DFT results

transition-state theory on HSE06-D3(BJ)//r2SCAN+rVV10 with a ωB97M-V cluster correction run on (111) face of silicon capped with chlorine atoms, reaction GeH4(g) + Cl* → H* + GeH3Cl(g) (exchange with a surface group; the two bonds swap partners) at a surface Si atom, 1.15 nm² cell (remark: not checked against measurements) finished: log10 of the rate of crossing the barrier in s⁻¹ (from the gas at 1 Torr, per free site, 400 °C) = -14.3, log10 of the rate of crossing the barrier in s⁻¹ (from the gas at 1 Torr, per free site, 600 °C) = -10.4, log10 of the rate of crossing the barrier in s⁻¹ (from the gas at 1 Torr, per free site, 800 °C) = -7.9, log10 of the rate of crossing the barrier in s⁻¹ (from the gas at 1 Torr, per free site, 1000 °C) = -6.2
transition-state theory on r2SCAN+rVV10 run on hydroxylated α-cristobalite SiO2(101) with 4.9 single silanols per nm², reaction O-AlMe(OiPr)* + H → O-Al(OiPr)* + CH4 (ligand's removal by a hydrogen atom; following O-H* + AlMe2(OiPr) → O-AlMe(OiPr)* + CH4; the grafted Al is bonded to one O and one OH of the surface), 1.63 nm² cell (remark: not checked against measurements) finished: log10 of the rate of crossing the barrier in s⁻¹ (from the gas at 1 Torr, per free site, 100 °C) = -6.1, log10 of the rate of crossing the barrier in s⁻¹ (from the gas at 1 Torr, per free site, 200 °C) = -3.9, log10 of the rate of crossing the barrier in s⁻¹ (from the gas at 1 Torr, per free site, 300 °C) = -2.6, log10 of the rate of crossing the barrier in s⁻¹ (from the gas at 1 Torr, per free site, 400 °C) = -1.6